{"formula": "amorphous InGaZnO4 (a-InGaZnO4)", "case": "O atom (bonded to 2 In, 1 Ga and 1 Zn; 3.49 Å from the defect) at interstitial H (charge +1; as a hydroxyl; nearest metals Ga at 2.5 Å, Zn at 2.6 Å, Zn at 2.7 Å, In at 2.7 Å and Zn at 3.1 Å)", "xc": "LAK on r2SCAN geometries", "remark": "such values missed their lab check; a learned potential made the glass", "C_Q (e²qQ/h) of ¹⁷O [MHz]": 4.12}
{"formula": "amorphous WO3 with 4.1 OH per nm² (a model of tungsten's native oxide)", "case": "reaction MoCl5 → MoCl4* + Cl* at a full inhibitor layer of bis(dimethylamino)dimethylsilane (bound by SiMe2(NMe2)2 + 2 H* → SiC4H13N* + C2H7N; 2.0 per nm²), 1.46 nm² cell", "xc": "r2SCAN+rVV10", "remark": "not checked against measurements; from a constrained structure, not a true saddle; one patch of a glass that a learned potential made; the reference layer relaxed to a lower form", "activation energy from the adsorbed state [eV]": 0.31}